gas-phase dissociative ionization e⁻ + LaHEt2 → LaHEt + C2H5⁺ + 2 e⁻
functional: r2SCAN-D4//ωB97X-D3(BJ)
remark: not checked against measurements
thermochemical threshold energy at 0 K: 10.75 eV

saddle point for F migration into the Al/Sc-terminated (111) surface of Al₃Sc, 1.1 F atoms per nm², between the lowest-energy surface and subsurface (depth ≤ 2.15 Å) sites
functional: rev-vdW-DF2
largest displacement of a host atom: 0.69 Å
strain energy of the host lattice: 0.74 eV

gaseous SiCl(OEt), name: chloro(ethoxo)silicon
functional: binary-encounter-Bethe (BEB) theory on Hartree-Fock orbitals with an ωB97M-V threshold
remark: not checked against measurements
total electron-impact ionization cross section at 10 eV: 0.0583 Å²
total electron-impact ionization cross section at 12 eV: 0.450 Å²
total electron-impact ionization cross section at 15 eV: 1.61 Å²
total electron-impact ionization cross section at 20 eV: 4.37 Å²
total electron-impact ionization cross section at 30 eV: 8.45 Å²
total electron-impact ionization cross section at 50 eV: 11.8 Å²

bare Ru(0001) versus methylated amorphous SiO2 (a model of SiOCH), with 2.8 Si-CH3 and 1.4 OH per nm², initial uptake of bis(ethylcyclopentadienyl)ruthenium after the inhibitor trimethylamine (100 Pa; a layer with a one-molecule gap in each cell wherever it stays), precursor at 10 Pa
functional: transition-state theory on rev-vdW-DF2//r2SCAN+rVV10 (no better than guessing on published processes)
remark: this method missed its lab check on sticking probabilities; first steps on ideal surfaces, not a film's selectivity; one patch of a glass that a learned potential made; the slab may have a lower form; this approach missed its lab check on selectivity; uptake on Ru(0001) may be too high; uptake on SiOCH may be too high
log10 of the uptake rate on Ru(0001) over that on SiOCH (250 °C): 17.3
log10 of the uptake rate on Ru(0001) over that on SiOCH (350 °C): 14.0

amorphous 1:3:6 indium-gallium-zinc oxide, O atom (bonded to 1 In and 3 Zn; 3.29 Å from the defect) at an O vacancy holding two H (charge +2; as one H on metal and a hydroxyl; the missing O was bonded to 1 In, 1 Ga and 1 Zn; nearest metals Ga at 2.1 Å, Zn at 2.5 Å, In at 2.7 Å, Zn at 3.3 Å and Ga at 3.5 Å)
functional: r2SCAN meta-GGA
remark: such values missed their lab check; a learned potential made the glass
quadrupole coupling C_Q of ¹⁷O: 2.42 MHz
field-gradient asymmetry η: 0.64

HZO (HfZrO₄) in Cmmm, substitutional Na on the Hf site (Na_Hf)
functional: r2SCAN meta-GGA
Bader charge of the Na atom (defect charge -1): 0.87 e
Bader charge of the Na atom (defect charge -3): 0.87 e

MgCu2-type CaAl₂, single-crystalline, (111) top surface, I ∥ [101̄], specularity parameter p = 0 at all surfaces
functional: r2SCAN + a Boltzmann size-effect model
remark: not checked against measurements; its bulk resistivity comes from a calculation that missed its lab check
thin-film resistivity at 295 K (5 nm thick): 16.7 μΩ cm
thin-film resistivity at 295 K (10 nm thick): 13.7 μΩ cm
thin-film resistivity at 295 K (20 nm thick): 11.9 μΩ cm

the gas-phase dissociation PtOBr⁻ → PtBr⁻ + O
functional: ωB97M-V//ωB97X-D3(BJ)
remark: not checked against measurements; includes a large, rough spin-orbit shift
dissociation energy at 0 K: 5.06 eV

Ti substituting for one Al atom in the first atomic layer of Al-terminated γ-TiAl(110), indexed on the four-atom unit cell
functional: BEEF-vdW on rescaled rev-vdW-DF2 geometries
remark: the same calculation in rev-vdW-DF2 missed its lab check on pure metals
substitution energy (Ti taken from solid Ti, Al returned to solid Al): 0.94 eV
segregation energy (from the like site 5.5 Å deep, negative if this site is favored): -0.01 eV

gas-phase reaction MoCl5 + H2O → MoCl4(OH) + HCl
functional: transition-state theory on ωB97M(2)//PBE0-D3(BJ)
remark: not checked against measurements; the barrier from the reactants' complex may be much higher
log10 of the rate per molecule in s⁻¹ under 100 Pa of the co-reactant (200 °C): 0.6
log10 of the rate per molecule in s⁻¹ under 100 Pa of the co-reactant (300 °C): 1.0
log10 of the rate per molecule in s⁻¹ under 100 Pa of the co-reactant (400 °C): 1.3

F-covered Si(100) at 16.9 F atoms/nm², starting from the clean p(2×2) buckled-dimer surface, reaction 1/2 F2(g) → F(surface), simulation cell with a 1.18 nm² cross-section parallel to the surface
functional: HSE06//r2SCAN+rVV10
remark: r2SCAN+rVV10 missed its lab check on metals; a rebuilt layer, which a real surface needn't reach
mean reaction energy (from zero up to this coverage): -4.34 eV
mean reaction energy (from 13.5 per nm² up to this coverage): -4.15 eV

nickel monoaluminide (NiAl) in Pm3̄m, uniaxial tension along [100] superimposed on a constant hydrostatic pressure of 8 GPa, other stress components relaxed, stress and strain relative to the hydrostatic state
functional: r2SCAN meta-GGA
remark: not checked against measurements; in r2SCAN an instability sets in before the peak
ideal tensile strength (first peak of the true stress): 53.7 GPa
engineering tensile strain at the peak stress: 62.5 %

α-quartz silicon dioxide in P3₂21, vacancy-P pair (V_O–P_Si), total spin moment of 1 μB in the +2 charge state and 0 μB in the +1 charge state, with a metastable structure in the +1 charge state
functional: HISS
remark: such values missed their lab check
relaxation energy (charge +2, from the geometry of charge +1): 1.86 eV
Huang Rhys factor (charge +2, from the geometry of charge +1): 35
effective phonon energy (charge +2, along the +2/+1 configuration coordinate): 47 meV
relaxation energy (charge +1, from the geometry of charge +2): 2.09 eV
Huang Rhys factor (charge +1, from the geometry of charge +2): 36
effective phonon energy (charge +1, along the +2/+1 configuration coordinate): 52 meV

one Al atom on free-standing graphene with a six-atom hole (one ring) whose 6 rim atoms are replaced by N
functional: r2SCAN+rVV10
remark: this method missed its lab check
binding energy (at its deepest site, against the free atom, positive if bound): 4.48 eV
energy relative to bulk Al (at its deepest site): -0.74 eV
energy relative to an adatom on the pristine sheet (at its deepest site): -3.40 eV

vacuum-separated ZrO₂ (1̄01) slab containing 8 cation layers and constructed from the monoclinic structure (space group P21/c), pristine surfaces, ε_biaxial = +1.5%
functional: r2SCAN on r2SCAN+rVV10 geometries
remark: not checked against measurements
surface energy (mean of both faces, relative to the equally strained crystal): 1.4 J/m²
energy relative to the bulk monoclinic (P21/c) phase without strain: 409.1 meV per cation
energy of the equally strained crystal that it was cut from relative to the bulk monoclinic (P21/c) phase without strain: 14.9 meV per cation
magnitude of the difference between its faces' vacuum levels: 0.00 eV

amorphous Al₂O₃ surface with an OH density of 7.2 nm⁻², Mo(C6H6)2 adsorbed on a full inhibitor layer of bis(dimethylamino)dimethylsilane (bound by SiMe2(NMe2)2 + H* → SiC4H12N* + C2H7N; 1.8 per nm²), cell footprint 1.11 nm²
functional: transition-state theory on rev-vdW-DF2//r2SCAN+rVV10
remark: not checked against measurements; a structure isn't fully relaxed; one patch of a glass that a learned potential made; the slab has a lower form; with estimated vibrations
Arrhenius activation energy of molecular desorption (250 °C): 0.44 eV
log10 of the rate constant of molecular desorption in s⁻¹ (150 °C): 11.1
log10 of the rate constant of molecular desorption in s⁻¹ (250 °C): 12.1
log10 of the rate constant of molecular desorption in s⁻¹ (350 °C): 12.8

hafnon (hafnium orthosilicate), substitutional P on the Si site (P_Si), charge 0, spin 1/2, about C2 symmetry, nucleus: Si with 4 O at 1.62 to 1.63 Å, 5.5 Å from the atom with the most spin, mean of 2 alike
functional: PBEsol on HSE06 geometries
remark: this charge is never the stable one; the isotropic part lacks core polarization
isotropic ²⁹Si hyperfine coupling a: -2.04 MHz
axial ²⁹Si hyperfine coupling b (A∥ = a + 2b): -0.22 MHz

Hf(NEtMe)4 adsorbed on a free monolayer of MoS2, with one top S in 16 missing, adsorbed without dissociation, 0.72/nm²
functional: RPBE-D3//r2SCAN+rVV10
remark: not checked against measurements; the gap nearly closes, so it's sensitive to the cell and method
adsorption energy (negative if bound): -1.08 eV

the gas-phase reaction PdMe2(PMe3)2 → PdMe2(PMe3) + PMe3
functional: ωB97M(2)//PBE0-D3(BJ)
remark: not checked against measurements
bond dissociation enthalpy at 298 K: 154.7 kJ/mol

amorphous 2:1:2 indium-gallium-zinc oxide, O atom (bonded to 2 In and 2 Zn at 1.94 to 2.31 Å), melt-quench model no. 1, without defects
functional: r2SCAN with semicore states
remark: such values missed their lab check; a learned potential made the glass
quadrupole coupling C_Q of ¹⁷O: -1.95 MHz

gaseous TiCl2(OH)2, name: dichlorodihydroxotitanium
functional: CCSD(T)//ωB97X-D3(BJ)
remark: not checked against measurements
vertical ionization energy: 11.29 eV
adiabatic ionization energy: 10.63 eV
vertical electron affinity: 1.04 eV
adiabatic electron affinity: 1.76 eV

wurtzite-type GaN with boron substituted on 8.33% of the cation sites, (0001) film, +1% biaxial strain, one Ga₄₄B₄N₄₈ SQS
functional: r2SCAN meta-GGA
remark: not checked against measurements
electromechanical coupling kt²: 1.2 %

InF3(01-12), reaction In(acac)2* + F* → In vacancy + InF(acac)2(g) at a top In atom (originally bonded to 6 F), 1.17 nm² cell
functional: rev-vdW-DF2//r2SCAN+rVV10
remark: not checked against measurements; a state may be metastable; crowded by its periodic images
desorption energy of the etch product: 3.43 eV

intact O₂ molecule in the interstitial space of amorphous In–Ga–Zn oxide (In/Ga/Zn = 10/1/1), at a site next to a void, relaxing in charge state 0 to triplet O₂ with one O–Zn bond of 2.32 Å and the other O not bonded to any metal
functional: HSE06 hybrid DFT
remark: a learned potential made the glass; not checked against measurements, and a related check on crystals missed; one site in one model
effective correlation energy U: 0.36 eV